First-principles data

PET-OMat-S (machine-learned potential) predicts that Al$_4$BGaN$_8$Sc$_2$ in No. 119 (remark: doubtful: the cell and its end members may not have kept one structure) has an energy of mixing from ScGaAl2N4 and ScBAl2N4 in the P-42m structure of 35.27 meV/atom.